Computed values

Crystal	Symmetry	System	Method	Remark	Energy of formation [eV per atom]
PbSi	I4̄m2, no. 119	-	r2SCAN	doubtful: it includes the strain energy of another functional's geometry	0.60
Au2PdSn2Sb	P-4m2	-	LAK	doubtful: it includes the strain energy of another functional's geometry	0.10
CHfNTi	P3m1, no. 156	-	PET-MAD-S 1.6 (machine-learned potential)	-	-1.36
S₂SeTe₃Zn₆	P31m, no. 157	-	PBEsol	-	-0.53
SnZr2CGe2	P3m1	-	vdW-DF-C09	-	0.16
BiNbO₄	Cmmm, no. 65	-	SevenNet-l3i5 (machine-learned potential)	-	-1.93
TiMoS4	P-6m2	-	LDA	doubtful: it includes the strain energy of another functional's geometry	-1.20
CoCr₂Mn	P3m1, no. 156	-	PET-OMat-S (machine-learned potential)	-	0.18
C₇Ta₆W	C2/m, no. 12	-	MACE-MPA-0 (machine-learned potential)	-	-0.53
C₄Ge₂Si₅Sn	P3m1, no. 156	-	PBE	-	0.39
AlIrTa₂	Pmmm, no. 47	-	r2SCAN	doubtful: it includes the strain energy of another functional's geometry	-0.49
Se₄Y₃	-	freestanding sheet	rSCAN	doubtful: it includes the strain energy of another functional's geometry	-2.08
C₂TaV	P6̄, no. 174	-	r2SCAN	-	-0.09
HfNbSi₄Ti₂	Pmmm, no. 47	-	SCAN	doubtful: it includes the strain energy of another functional's geometry	-0.45
AlO₃Ti	P3m1, no. 156	-	MS2	doubtful: it includes the strain energy of another functional's geometry	-2.97
AlCo₈Ta₃	R3m, no. 160	-	PET-OMat-S (machine-learned potential)	-	-0.24